Calculated properties

ordered Hg1.5Cd0.5AsI [Pmc2_1]
functional: r2SCAN+rVV10
heat of formation: -0.24 eV/atom